At the r2SCAN+rVV10 with HSE06 band edges level, a film of ferroelectric orthorhombic HfO2(210) on trigonal SiO2(10-10) shows a valence band offset (film relative to the substrate) of 0.748 eV and a conduction band offset (film relative to the substrate) of -1.08 eV.
At the r2SCAN+rVV10 with HSE06 band edges level, P-3m1 PtS2(0001) on P63mc ZnO(10-10) shows a valence band offset (film relative to the substrate) of 0.572 eV and a conduction band offset (film relative to the substrate) of -0.750 eV.
According to r2SCAN+rVV10 with HSE06 band edges, a film of orthorhombic MgGeN2(010) on orthorhombic Sr2Ge(001) has a valence band offset (film relative to the substrate) of -2.27 eV and a conduction band offset (film relative to the substrate) of 1.12 eV.
According to r2SCAN+rVV10 with HSE06 band edges, a film of hexagonal Sc2O2S(0001) on chalcopyrite AgInTe2(110) has a valence band offset (film relative to the substrate) of -1.13 eV and a conduction band offset (film relative to the substrate) of 1.32 eV.
At the r2SCAN+rVV10 with HSE06 band edges level, I4/mmm Ca4Sb2O(001) on I4/mmm CaO2(001) shows a valence band offset (film relative to the substrate) of 2.44 eV and a conduction band offset (film relative to the substrate) of -1.30 eV.
According to r2SCAN+rVV10 with HSE06 band edges, a film of cubic RbF(100) on tetragonal AlGaAs2(112) [zincblende (110)], coincidence cell 3 has a valence band offset (film relative to the substrate) of -2.01 eV and a conduction band offset (film relative to the substrate) of 3.98 eV.
According to r2SCAN+rVV10 with HSE06 band edges, P4/nmm LiOH(001) on Cmc21 SrBi2Ta2O9(100) has a valence band offset (film relative to the substrate) of -0.331 eV and a conduction band offset (film relative to the substrate) of 2.12 eV.
At the r2SCAN+rVV10 with HSE06 band edges level, a film of cubic BAs(110) on tetragonal PdS(101), coincidence cell 2 shows a valence band offset (film relative to the substrate) of 0.697 eV and a conduction band offset (film relative to the substrate) of 1.57 eV.
According to r2SCAN+rVV10 with HSE06 band edges, P63/mmc SrIn2P2(0001) on F-43m BAs(111)B has a valence band offset (film relative to the substrate) of 0.202 eV and a conduction band offset (film relative to the substrate) of -0.550 eV.
According to r2SCAN+rVV10 with HSE06 band edges, a film of orthorhombic Ca2SnO4(111) on tetragonal CuInS2(101) has a valence band offset (film relative to the substrate) of -2.47 eV and a conduction band offset (film relative to the substrate) of 0.814 eV.
According to r2SCAN+rVV10 with HSE06 band edges, a film of tetragonal Sr2TiO4(001) on cubic Ge(100) has a valence band offset (film relative to the substrate) of -3.64 eV and a conduction band offset (film relative to the substrate) of -0.778 eV.
According to r2SCAN+rVV10 with HSE06 band edges, a film of cubic GeTe(100) on phase III KNO3(11-20) has a valence band offset (film relative to the substrate) of 3.63 eV and a conduction band offset (film relative to the substrate) of -1.15 eV.